Computed values

Compound; Symmetry; Method; Result
Mn2RhIr intermetallic; I4/mmm; DFT (r2SCAN); atomic volume 13.6 Å3/atom
sodium tetrachloromercurate(II) (Na2HgCl4); Imma; TASK; calculated band gap 3.46 eV